Ba4AgAuO4F2 [C2/m] was studied in PBEsol, where its v_t (polycrystal) equals 1.409 km/s and its Θ_D (elastic) equals 169.2 K.

Within r²SCAN, the neutral N vacancy in tetragonal CsNiC2N2Br [I4/mmm, No. 139] (periodic cell with 28 atoms) is found to have a total magnetic moment per cell of 5 μB and a highest spin magnetic moment among all atomic sites of 1.628 μB.

Within LDA, monoclinic Ta2Mo2SSe6I [Cm, No. 8] (far configuration) (remark: doubtful: the average over energy may be far from the value at the Fermi level itself, and can even change the other way) is found to have a near-Fermi-level density of states (DOS, window half-width ≈ 0.4 eV) of 0.375 states/eV per atom.

Within PBEsol, monoclinic Ru4NiAl4Ge [Cm, No. 8] is found to have an atomic volume of 12.9 Å³/atom.

monoclinic BiSbSSe2 [Pm, No. 6] was studied in PET-OMat-S+D3(BJ) (machine-learned potential), where its bulk modulus B equals 36 GPa.

Within PET-OMAD-S (machine-learned potential), a Sn-for-Ge substitution (next to 1 Al and 3 Ge) in trigonal AlGeP [P3m1, No. 156] (substituted fraction x = 1/8) is found to have an energy of substitution of 0.47 eV.

the vacancy-ordered double perovskite cesium hafnium bromide(111) surface (d_slab = 12.4 Å) was studied in LDA (remark: doubtful: it includes the strain energy of another functional's geometry), where its surface energy γ equals 0.10 J m-2.

A sheet of rhombohedral CoO8Cl2 [R-3, No. 148] (2-layer stack) was studied in HISS, where its ionization potential (IP) equals 10.36 eV.

Within PET-OMat-S (machine-learned potential), tetragonal Co2Ni [I4_1/amd, No. 141] is found to have a G_Hill of 95.07 GPa, an isotropic Young's modulus in the Voigt–Reuss–Hill (VRH) scheme of 242.3 GPa, an elastic stiffness c11 of 251.0 GPa, an elastic stiffness c12 of 133.4 GPa, an elastic stiffness c13 of 147.6 GPa and an elastic stiffness c33 of 251.4 GPa.

Within HSE06, the tetragonal MnFe4Ni5(110) surface [P4/m, No. 83] (d_slab = 11.7 Å) is found to have an electron work function of 3.94 eV.

The neutral La vacancy (3-fold site) in tetragonal La8Ge5Sn [I-4, No. 82] (periodic cell with 28 atoms) was studied in r²SCAN, where its mean radial shift ⟨Δr⟩ of the defect's first neighbours (negative if inward) equals 0.255 Å and its max. displacement of host atoms equals 0.691 Å.

SrBiAsS6 [P312] was studied in TM, where its atomic volume equals 25.4 Å³/atom.

Within r²SCAN, the trigonal MgAcReO6(11-20) surface [P312, No. 149] (d_slab = 7.9 Å) is found to have a surface energy γ of 0.99 J m-2.

Within PBEsol, monoclinic Ag3HfF7 [Cm, No. 8] is found to have a bulk modulus B of 40 GPa.

Within vdW-DF2, ScFe6Ge4 [R-3m] (remark: not the ground state) is found to have a magnetic moment per atom of 0.99 μB/atom.

The (11-20) surface of Ga2Al2NP3 [R3m] (7.3 Å film) was studied in HSE06, where its computed smallest valence-to-conduction band gap at the same k-point equals 2.420 eV.

Within r²SCAN, the tetragonal Tl4InBr5(100) surface [I4/m, No. 87] (d_slab = 20.7 Å) is found to have an ionization potential (IP) of 5.32 eV.

Within HSE06, a Cd-for-Ag substitution in tetragonal Sr2AgGa3Al4 [P-4m2, No. 115] (substituted fraction x = 1/4) is found to have a near-Fermi-level density of states (DOS, window half-width ≈ 0.4 eV) of 0.207 states/eV per atom.

Within SevenNet-0+D3(BJ) (machine-learned potential), the neutral Ti vacancy in trigonal Ba3ZrTi2O9 [P-3m1, No. 164] (30-atom cell, chemical potentials of the pure elements) is found to have an energy of formation of 14.55 eV.

A La-for-Ba substitution (12-fold site) in rhombohedral Ba8Sr6Ir [R-3, No. 148] (substituted fraction x = 1/16) was studied in AM05, where its near-Fermi-level density of states (DOS, window half-width ≈ 0.4 eV) equals 1.476 states/eV per atom.

An In-for-Sn substitution in tetragonal Pd9Ag2Sn [P4/mmm, No. 123] (substituted fraction x = 1/4) was studied in r2SCAN+D3(BJ)-ATM, where its near-Fermi-level density of states (DOS, window half-width ≈ 0.4 eV) equals 0.788 states/eV per atom.

cubic Ta3Nb4Mo [Im-3m, No. 229] was studied in HSE06, where its atomic volume equals 17.6 Å³/atom.

tetragonal Co5GeSi4 [P4/m, No. 83] was studied in PBEsol, where its near-Fermi-level density of states (DOS, window half-width ≈ 0.2 eV) equals 0.698 states/eV per atom, its G_Hill equals 42.48 GPa, its isotropic Young's modulus in the Voigt–Reuss–Hill (VRH) scheme equals 119.0 GPa, its elastic stiffness c11 equals 246.9 GPa, its elastic stiffness c12 equals 180.1 GPa and its elastic stiffness c13 equals 150.4 GPa.

The (11-20) surface of Nb2WMoC4 [P3m1] (7.4 Å film) was studied in HISS, where its computed band gap E_g equals 0.00 eV.

Within HSE06, trigonal MgPb2S2Se [P3m1, No. 156] is found to have an atomic volume of 24.5 Å³/atom.

the tetragonal Nb4VIr5(110) surface [P4/mmm, No. 123] (d_slab = 6.0 Å) was studied in SevenNet-0 (machine-learned potential), where its surface energy γ equals 1.97 J m-2.

Within PBEsol, a N-for-O substitution (site 3 of 4) in monoclinic Mg3Zn4O7 [C2, No. 5] (substituted fraction x = 1/14) is found to have a total magnetic moment per cell of 1 μB and a highest spin magnetic moment among all atomic sites of 0.516 μB.

Ti2WMoS8 [Imm2] was studied in r2SCAN+D3(BJ), where its unit-cell edge length a equals 3.241 Å, its unit-cell parameter b equals 24.38 Å and its c-axis length equals 5.615 Å.

Within PBEsol, the neutral Y vacancy in cubic Y2ZnIn [Fm-3m, No. 225] (32-atom cell, chemical potentials of the pure elements) is found to have an energy of formation of 2.14 eV.

Within r²SCAN, the tetragonal Pd3CuGa2(110) surface [P4/mmm, No. 123] (d_slab = 8.8 Å) is found to have a computed band gap E_g of 0.00 eV.

the monoclinic TiTaAl2C4(010) surface [C2/m, No. 12] (d_slab = 7.7 Å) was studied in r²SCAN, where its ⟨d_NN⟩ equals 2.094 Å, its separation of the film's two opposite outermost atomic planes equals 6.434 Å and its shortest nearest-neighbor distance equals 2.032 Å.

Within SG4, the (110) surface of InNiSb [F-43m] (8.7 Å film) is found to have an electron work function of 4.27 eV.